Simulation summary

AlScPt$_{2}$Ga$_{2}$ [P-3m1] by HSEsol => calculated electronic band gap 0.00 eV
YNi$_{4}$InAl$_{2}$ [R-3m] by r²SCAN => second-order elastic constant C$_{33}$ 90.56 GPa, second-order elastic constant C$_{44}$ 34.07 GPa, Poisson's ratio (Voigt–Reuss–Hill average) 0.290, polycrystalline P-wave velocity 4.700 km s⁻¹, aggregate shear-wave velocity V$_{S}$ 2.558 km s⁻¹, Debye temperature derived from elastic moduli 340.0 K